Simulation summary

We ran DD-r2SCANH with spin-orbit coupling on K4MgO12Te3 in R-3m, rhombohedral and found that its calculated E_gap is 4.89 eV.